DFT results

La2SnTe (space group Cmcm), (010) surface by DFT (r2SCAN) => work function Φ 3.14 eV
NdLuO3 (space group Pnma) by hybrid DFT (HSE06) => enthalpy of formation -3.54 eV/atom
trigonal Tl3Te2 (space group P-3m1) by DFT (r2SCAN) => atomic volume 36.9 A^3/atom
anti-Th3P4-type Nd4Sb3 by r2SCAN+rVV10 => shear modulus μ 33 GPa, Young's modulus E 86 GPa
AlMoO3 (space group P21/m) by DFT (r2SCAN) => density ρ 5.14 g/cc, energy above the convex hull of competing phases 142 meV atom⁻¹, E_coh 6.01 eV/atom
orthorhombic Mn3Ge (space group Cmcm) by DFT (r2SCAN) => calculated energy band gap 0.00 eV; vs experiment: Mn3Ge (phase not stated): band gap = 0 eV (a metal, no gap)
orthorhombic Cs2Te3 (space group Cmc21) by the study of doping limits (r2SCAN, against HSE06's band edges) => depth of the n-type pinning level below the bottom of the conduction band -0.35 eV
monoclinic Na5InS4 (space group P21/m) by DFT (r2SCAN) => enthalpy of formation -1.23 eV/atom
monoclinic Sb2F7 (space group P21/m) by DFT (r2SCAN) => atomic volume 15.5 A^3/atom
β-Cd(OH)2 by the RPA on parting layers (on PBEsol's orbitals, with r2SCAN+rVV10's spacing and relaxation) => RPA exfoliation energy 25.6 meV/Å^2
orthorhombic ZrTiPd (space group Amm2) by r2SCAN+rVV10 (remark: the magnetic order is undecided) => maximum local magnetic moment 0.36 Bohr magnetons, μ_0M_s 0.05 T, absolute DOS spin polarization at EF 2 %, energetic preference for ferromagnetism over the lowest-lying alternative ordering 1 meV per magnetic atom
orthorhombic Ba3Bi4 (space group Cmcm) by r2SCAN+rVV10 => elongation of the equilibrium crystal habit 1.08, flatness of the equilibrium crystal shape 1.02, surface area fraction of the dominant form on the equilibrium crystal shape 24 %, Wulff-averaged surface energy 0.523 J/m2, energy of formation for a particle 5 nanometres in size -0.822 eV/atom, sphericity Ψ of the equilibrium particle shape 0.96
zinc blende GeSi, In_{Si} defect by r2SCAN, against HSE06's band edges => acceptor energy level EA measured from the top of the valence band 0.15 eV, depth of the defect's deepest level from the nearer band edge 0.15 eV
tetragonal Th8Pd30Zn2O (space group P4/mmm), treated as non-magnetic by DFT (r2SCAN) => atomic volume 17.5 A^3/atom
tetragonal MoSi (space group P4/nmm), (001)-oriented surface by DFT (r2SCAN) => surface energy per unit area 2.27 J/m2
monoclinic Pt11ZnGe24 (space group P2/m) by DFT (r2SCAN) => magnetic moment per atom 0.00 μ_B/atom
rhombohedral CoSc7Cl12 (space group R-3) by r2SCAN+rVV10 => shear modulus μ 22 GPa, Young's modulus E 53 GPa
Y5UN6 (space group C2/m) by DFT (PBEsol) => B0 181 GPa
tetragonal MgZrN2 (space group I41/amd), (001)-oriented surface by r2SCAN+rVV10 => electron affinity (semilocal DFT) 3.46 eV, E_vac − E_VBM (semilocal DFT) 4.44 eV
tetragonal YCu2ScTe4 (space group I-4) by r2SCAN+rVV10 => density ρ 5.11 g/cc, energy above the convex hull of competing phases 241 meV atom⁻¹, E_coh 4.10 eV/atom
orthorhombic Al5As3Se3 (space group Pmm2), V_{Al}⁰ defect, aluminum chemical potential at its upper limit by DFT (r2SCAN) => E_f 4.12 eV
tetragonal Ra4OF6 (space group P42/nmc) by DFT (r2SCAN) => STH level depth 2.19 eV, self-trapping energy of the hole polaron 1.087 eV
hexagonal Zr5BBi3 (space group P63/mcm) by DFT (r2SCAN) => atomic volume 21.3 A^3/atom
orthorhombic ZnFe2O4 (space group Imma) by r2SCAN+U => density ρ 5.38 g/cc, energy above the convex hull of competing phases 23 meV atom⁻¹; vs experiment: ZnFe2O4 (spinel, Fd-3m): density = 5200 kg/m³